Computed values

According to r2SCAN+rVV10, Sr3CaLa2Te6 [C2/m] has a mean Bader charge on strontium atoms of 1.43 e, a mean Bader charge on calcium atoms of 1.47 e, a mean Bader charge on lanthanum atoms of 1.58 e and a mean Bader charge on tellurium atoms of -1.49 e. According to r2SCAN+rVV10, Cu(IO3)2·2H2O [P21/c] has a maximum spin moment within an atomic sphere of 0.72 μ_B, an average spin splitting in the highest 1 eV of occupied states of 0.023 eV and an average spin splitting in the lowest 1 eV of unoccupied states of 0.013 eV. At the DFT (r2SCAN) level, YMg2Au4In [R-3m] shows a real relative permittivity (n² − k²) at 633 nm of -10 and an imaginary part of the relative permittivity at 633 nm of 17. According to DFT (r2SCAN), TiNiP2 [Pnma] has a mean Bader charge on titanium atoms of 1.47 e, a mean Bader charge on nickel atoms of 0.08 e and a mean Bader charge on phosphorus atoms of -0.78 e. According to DFT (r2SCAN), ZrTiSi2Se2 [P4mm] has a compression modulus of 54 GPa. According to r2SCAN+rVV10, SrSbS2F [P-1] has a calculated smallest direct gap of 1.68 eV and a calculated electronic band gap Eg with SOC included of 1.59 eV. According to DFT (r2SCAN), MoGaGe [Fdd2] has a bare conduction-electron plasma energy Ep of 3.44 eV, a minimum unscreened ħω_p over polarizations of 3.38 eV, a lowest plasmon energy ħω_pl of 19.02 eV, an absorptance averaged over the solar spectrum in the opaque limit of 52 %, a T_lum (film thickness 10 nm) of 20 % and a width of the photon-energy range with hyperbolic dispersion of 0.00 eV. At the DFT (r2SCAN) level, PrAlSi2 [P-3m1] shows a zz component of the Al electric-field-gradient tensor in its principal axis system of -0.07 ×10²¹ V/m², an EFG asymmetry parameter η at the Al site of 0.00, an abs(CQ) for Al of 0.245 MHz and a position of the highest-frequency peak in the aluminum NQR spectrum of 0.074 MHz. According to DFT (r2SCAN), Y2CP [P1] has a plasma frequency ωp of 0.77 eV, an rms Fermi velocity ⟨v_F²⟩^(1/2) of 1.56 ×10⁵ m/s, a bulk resistivity × electron mean free path of 142 ×10⁻¹⁶ Ω m², a minimum plasma frequency of 0.51 eV, a maximum plasma frequency of 0.96 eV and an electrical resistivity times electron mean free path (ρ·λ) for transport along the best axis of 94.9 ×10⁻¹⁶ Ω m². According to DFT (r2SCAN), La3Rh4Sn2 [C2/m] has a La 5d PDOS per atom integrated over occupied states of 2.0, an occupied La 5d band center relative to the Fermi level of -2.32 eV, a La 4f PDOS per atom integrated over occupied states of 0.2, an occupied La 4f band center relative to the Fermi level of -1.70 eV, a Rh 4d PDOS per atom integrated over occupied states of 8.4 and an occupied Rh 4d band center relative to the Fermi level of -2.26 eV. At the DFT (r2SCAN) level, Mg4Pt3Au [R-3m] shows a closest Mg–Pt contact distance of 2.71 Å and a closest Mg–Au contact distance of 2.76 Å. At the DFT (r2SCAN) level, Mn6Ni16Si7 [Fm-3m] shows a bare conduction-electron plasma energy Ep of 1.90 eV, a LSPR quality factor −ε′/ε″ (λ = 633 nm) of 0.08, an absorptance averaged over the solar spectrum in the opaque limit of 41 %, a T_lum (film thickness 10 nm) of 23 % and a ⟨ε2^inter⟩ (800–2500 nm) of 40. At the DFT (r2SCAN) level, Ag2ZnPdF6 [P21/c] shows a ΔE_hull of 16 meV per atom, an energy of cohesion of 3.32 eV/atom and a mass per unit volume of 6.21 g/cm^3. At the DFT (r2SCAN) level, Ba3Zr2TiO9 [P-3m1] shows a conduction-band effective mass of 0.80 m_e. At the r2SCAN+rVV10 level, C3H5N3S [P21/c] shows a Pugh's ductility index (B/G) of 2.35, a longitudinal wave speed cL of 3.48 km/s, a shear sound velocity of 1.81 km/s, a vm of 2.03 km/s, a θ_Debye of 273 K and a minimum lattice thermal conductivity of 0.81 W/(m·K). At the r2SCAN+rVV10 level, C17H23NO4 [P1] shows a Pugh's ductility index (B/G) of 1.99, a longitudinal wave speed cL of 4.20 km/s, a shear sound velocity of 2.30 km/s, a vm of 2.57 km/s, a θ_Debye of 383 K and a minimum lattice thermal conductivity of 1.2 W/(m·K).